formula & space group & case & theory & remark & result \\
\hline
Mn2 Si1 Y1 & R3m, No. 160 & (11-20) slab, 9.6 Å film & PBEsol & doubtful & density of states within about 0.2 eV of the Fermi level 0.844 states/eV per atom; spin polarisation near the Fermi level 12.46 %; largest spin moment on one atom 2.144 μB \\
cubic MgAgSn & No. 216 & - & LDA & - & density of states within about 0.2 eV of the Fermi level 0.346 states/eV per atom; mean Fermi velocity 10.21 10⁵ m/s \\